With HSE06 hybrid DFT, we obtain for thallium aluminum oxide (TlAlO$_{2}$) [P2$_{1}$3, cubic] an E$_{form}$ of -2.16 eV atom⁻¹.
With r2SCAN meta-GGA, we obtain for K$_{4}$CuO$_{2}$I$_{2}$ [Ibam, orthorhombic] an E$_{form}$ of -1.37 eV atom⁻¹.
With r2SCAN meta-GGA, we obtain for Tl2SiXeF6 [I4/mmm] an E$_{form}$ of -2.54 eV atom⁻¹.
With r2SCAN meta-GGA, we obtain for Yb$_{2}$AsS [R-3m, rhombohedral] an E$_{form}$ of -1.99 eV atom⁻¹.
Calculations on Bi2Ge2Po2Te3 [P3m1] with r2SCAN+D4 yield an E$_{form}$ of -0.09 eV atom⁻¹.
Calculations on tin ruthenium sulfide (SnRuS) [Pmn2$_{1}$, orthorhombic] with r2SCAN meta-GGA yield an E$_{form}$ of -0.40 eV atom⁻¹.
Calculations on cesium cobalt selenide (CsCoSe$_{2}$) [Immm, orthorhombic] with r2SCAN+rVV10 yield an E$_{form}$ of -0.75 eV atom⁻¹.
Calculations on lithium iron molybdenum oxide (Li$_{2}$Fe$_{4}$MoO$_{8}$) [C2/m, monoclinic] with r2SCAN+U yield an E$_{form}$ of -1.76 eV atom⁻¹.
Calculations on Ti$_{2}$PS [P6$_{3}$/mmc, hexagonal] with DFT (PBE) yield an E$_{form}$ of -1.31 eV atom⁻¹.
With r2SCAN+U, we obtain for NiAlCrO4 [P4122] an E$_{form}$ of -2.42 eV atom⁻¹.
Calculations on barium manganese oxide (BaMnO$_{2}$) [P3$_{1}$21, trigonal] with DFT (PBE) yield an E$_{form}$ of -2.05 eV atom⁻¹.
Calculations on scandium hafnium carbide (ScHfC$_{2}$) [P4/nmm, tetragonal] with r2SCAN meta-GGA yield an E$_{form}$ of -0.70 eV atom⁻¹.
Calculations on AlCrO$_{4}$H$_{2}$ [P-3m1, trigonal] with r2SCAN meta-GGA yield an E$_{form}$ of -2.18 eV atom⁻¹.
Calculations on ordered K$_{0.25}$Li$_{0.75}$Br [Pmn2$_{1}$, orthorhombic] with r2SCAN+rVV10 yield an E$_{form}$ of -1.74 eV atom⁻¹.
With r2SCAN+rVV10, we obtain for cesium gallium tin telluride (CsGaSnTe$_{4}$) [P4/nbm, tetragonal] an E$_{form}$ of -0.58 eV atom⁻¹.
With HSEsol, we obtain for CdSiN$_{2}$ [I-42d, tetragonal] an E$_{form}$ of -0.71 eV atom⁻¹.